DFT results

## Nb-Ir compound Nb₈Ir (I4/mmm, no. 139), (1 0 0) surface, 4.8 Å film
hybrid DFT (HSE06) results
remark: doubtful: it includes the strain energy of another functional's geometry
surface energy: 2.89 J/m²

## LaIr2GeP (P4/nmm), (100) surface, 4.1 Å film
DFT (PBEsol) results
surface energy: 1.36 J/m²

## Mg-Sc-Ni compound Mg₃ScNi₄ (P4/mmm, no. 123), (1 1 0) surface, 10.9 Å film
BLYP results
remark: doubtful: it includes the strain energy of another functional's geometry
surface energy: 1.11 J/m²

## BaSrZn2Sn2 (P-3m1), (11-20) surface, 4.6 Å film
DFT (r2SCAN) results
surface energy: 0.74 J/m²

## La-Pd-Ga compound LaPd₂Ga (P6₃/mmc, no. 194), (112̄0) surface, 11.0 Å film
hybrid DFT (HSE06) results
remark: doubtful: it includes the strain energy of another functional's geometry
surface energy: 1.11 J/m²

## titanium tantalum zinc carbide (TiTaZnC) (R3m, no. 160), (112̄0) surface, 9.2 Å film
SevenNet-0 (machine-learned potential) results
surface energy: 2.10 J/m²

## TiNiGe2 (P4/nmm), (100) surface, 11.0 Å film
PET-OMat-S (machine-learned potential) results
surface energy: 1.54 J/m²

## Ta-V-Mn compound Ta₄VMn₅ (P4/mmm, no. 123), (1 0 1) surface, 5.9 Å film
DFT (PBEsol) results
surface energy: 3.71 J/m²

## Zn2SnO4 (Cmmm), (110) surface, 14.4 Å film
DFT (r2SCAN) results
surface energy: 0.56 J/m²

## Pd-Ni-Au-Sn compound PdNiAu₂Sn₆ (P2₁/c, no. 14), (0 1 0) surface, 6.4 Å film
DFT (PBEsol) results
surface energy: 0.63 J/m²

## Pd2Ni2Zn3 (R-3m), (100) surface, 10.0 Å film
DFT (r2SCAN) results
remark: doubtful: it includes the strain energy of another functional's geometry
surface energy: 1.93 J/m²

## V-Pd compound V₅Pd (C2/m, no. 12), (1 1 0) surface, 11.4 Å film
rVV10 results
remark: doubtful: it includes the strain energy of another functional's geometry
surface energy: 2.71 J/m²

## calcium iridium silicide (CaIr₄Si₂) (P4₂/mnm, no. 136), (0 0 1) surface, 7.6 Å film
DFT (PBEsol) results
surface energy: 2.38 J/m²

## Ga3Al2P4Sb (Cm), (010) surface, 3.9 Å film
HISS results
remark: doubtful: it includes the strain energy of another functional's geometry
surface energy: 0.68 J/m²

## cerium aluminum germanide (CeAl₂Ge₂) (P3̄m1, no. 164), (112̄0) surface, 6.4 Å film
optB86b-vdW+SOC results
remark: doubtful: it includes the strain energy of another functional's geometry
surface energy: 1.10 J/m²

## scandium copper selenide (ScCuSe₂) (C2/m, no. 12), (0 0 1) surface, 11.7 Å film
r2SCAN+SOC results
remark: doubtful: it includes the strain energy of another functional's geometry
surface energy: 0.27 J/m²